DFT results

When Ga-site Al near the a-Al2O3/a-InGaZnO4 interface (a-InGaZnO4 side, 2.2 Å from interface 1, site with 5 O nearest neighbors) is calculated with HSE06 (remark: one site in one model; shallow levels aren't counted; includes a wider rearrangement of the stack), the stable charge with the Fermi level at the VBM of amorphous InGaZnO4 is 2 e and the stable charge with the Fermi level at the CBM of amorphous InGaZnO4 is 0.00 e.